{"compound": "an O vacancy with added H near the interface of amorphous La2O3 on amorphous SiO2", "system": "3.1 Å into the amorphous La2O3 from interface 1", "method": "DFT-HSE06", "remark": "one site in one model; a metastable level; the passivant doesn't stay bonded at the defect; includes a wider rearrangement of the stack; its depth differs with its charge; this method missed its lab check", "transition level above valence band of amorphous La2O3 (+2/+1) [eV]": 2.19}